1. hydroxylated h-La2O3(0001) with 10.0 OH nm⁻², C atom (in C5H7O2; bonded to 3 H and C; one of 2 alike) of reacted acetylacetone (enol) (split into C5H7O2 (on La) and H (on O)), coverage 0.83 per nm²: HSE06 ΔSCF on r²SCAN+rVV10 geometries (remark: not checked against measurements; one of several forms of this termination; the surface is metastable, as it has a lower form; other products may be lower; a little less sure, as it converged slowly) C 1s BE shift relative to the free Hacac molecule (C bonded to 3 H and C), 2-atom average -1.87 eV
2. cubic diamond (carbon), complex of substitutional N and substitutional Al, charge -2, atom: C with 3 C at 1.51 to 1.52 Å and 1 Al at 1.87 Å, 1.9 Å from the defect: PBEsol ΔSCF on r²SCAN geometries (remark: such values missed their lab check; one k-point can split like atoms by about 0.3 eV) binding-energy shift of the C 1s photoemission peak from its position in the defect-free material -3.74 eV
3. aminated monoclinic HfO2(001), with 3.8 bridging NH2 and 3.8 bridging OH per nm², C atom (bonded to 3 H and C; one of 2 alike) of intact adsorbed iPrOH, coverage 0.95 per nm²: r²SCAN ΔSCF on r²SCAN+rVV10 geometries (remark: not checked against measurements; the surface is metastable, as it has a lower form) C 1s core-level shift (CLS) relative to C bonded to 3 H and C in gas-phase iPrOH, averaged over 2 such atoms -0.42 eV, initial-state part of the C 1s shift (relative to C bonded to 3 H and C in gaseous iPrOH, a mean over 2 such atoms) 0.64 eV, final-state (screening) part of the C 1s shift (relative to C bonded to 3 H and C in gaseous iPrOH, a mean over 2 such atoms) -1.06 eV
4. clean (0001) surface of titanium, C atom (in CO; bonded to O, and to 3 Ti of the surface) of the adsorbed product of the step CoCp(CO)2 → Co(C5H5)(CO)* + CO*, coverage 0.84 per nm²: RPBE ΔSCF on r²SCAN+rVV10 geometries (remark: not checked against measurements; the product may have lower forms) C 1s CLS (ref. C bonded to O and Co in gaseous Co(C5H5)(CO)2, work function of the adsorbate-free surface added) -4.60 eV
5. α-cristobalite SiO2(101) with 4.9 Q³ silanols/nm², C atom (in C10H11HfO; bonded to H, 2 C and Hf; one of 10 alike) of the adsorbed product of the step O-Hf(C5H5)2Cl* + H2O → O-Hf(C5H5)2(OH)* + HCl (earlier: HfCp2Cl2 binds at O-H and loses Cl as HCl), coverage 0.61 per nm²: PBEsol ΔSCF on r²SCAN+rVV10 geometries (remark: not checked against measurements; the product may have lower forms) core-level C 1s binding-energy shift (relative to C bonded to H, 2 C and Hf in gaseous HfCp2Cl2) -0.23 eV
6. clean (110) surface of tungsten, C atom (bonded to 3 H and Si; one of 3 alike) of intact adsorbed SiMe3(NEt2), coverage 0.88 per nm²: PBEsol ΔSCF on r²SCAN+rVV10 geometries (remark: not checked against measurements) core-level C 1s binding-energy shift (relative to C bonded to 3 H and Si in gaseous SiMe3(NEt2), after adding the adsorbate-free surface's work function) -0.58 eV
7. bare Cu(100), C atom (bonded to O and 2 C, and to Cu of the surface; C-O 1.32 Å, C-C 1.39 to 1.52 Å, C-surface Cu 2.28 Å) of intact adsorbed hexafluoroacetylacetone (enol), coverage 0.99 per nm²: PBEsol ΔSCF on r²SCAN+rVV10 geometries (remark: not checked against measurements) core-level C 1s binding-energy shift (relative to C bonded to O and 2 C in gaseous Hhfac, 1.23, 1.43 and 1.54 Å from its heavy neighbours, after adding the adsorbate-free surface's work function) -3.91 eV
8. clean (111) surface of rhodium, C atom (in C4CrO4; bonded to O and Cr, and to Rh of the surface; C-O 1.17 Å, C-Cr 2.02 Å, C-surface Rh 2.03 Å) of reacted Cr(CO)6 (split into C4CrO4 (on Rh) and 2 × CO (on Rh)), coverage 1.01 per nm²: RPBE ΔSCF on r²SCAN+rVV10 geometries (remark: not checked against measurements; other products may be lower) C 1s CLS with the bare substrate's work function added, vs. gaseous Cr(CO)6 (C site bonded to O and Cr) -3.28 eV
9. clean surface of Al2O3 in the amorphous phase, C atom (bonded to H, 2 C and Ru; one of 10 alike) of intact adsorbed RuCp2, coverage 0.90 per nm²: PBEsol ΔSCF on r²SCAN+rVV10 geometries (remark: not checked against measurements; one small patch, and a learned potential made the glass; a bond of the surface opens) core-level C 1s binding-energy shift (relative to C bonded to H, 2 C and Ru in gaseous RuCp2) 1.65 eV
10. gaseous dichlorodimethylsilane (SiMe2Cl2), C atom (bonded to 3 H and Si; one of 2 alike), isolated molecule: CCSD(T) with a fixed core hole on r²SCAN+rVV10 geometries ΔE_B(C 1s) relative to C bound to 4 H in CH4(g) -0.33 eV
11. a-Ta2O5 with OH coverage of 4.7 nm⁻², C atom (bonded to 3 H and C) of intact adsorbed acetic acid, coverage 0.79 per nm²: PBEsol ΔSCF on r²SCAN+rVV10 geometries (remark: not checked against measurements; one small patch, and a learned potential made the glass; the surface is metastable, as it has a lower form; at best metastable, as a reacted form is lower) C 1s core-level shift with respect to C bound to 3 H and another C in gaseous AcOH -1.16 eV
12. β-Si3N4(0001) surface with 6.0 OH and 6.0 NH groups per nm², C atom (in C12H33N4Zr; bonded to 2 H, N and C; C-N 1.49 Å, C-C 1.51 Å) of reacted Zr(NEtMe)4 (turned into C12H33N4Zr (with H from the slab, on O)), coverage 0.67 per nm²: PBEsol ΔSCF on r²SCAN+rVV10 geometries (remark: not checked against measurements; the surface is metastable, as it has a lower form; other products may be lower) C 1s core-electron binding-energy shift referenced to the C with 2 H, N and C neighbours in gas-phase TEMAZr 0.67 eV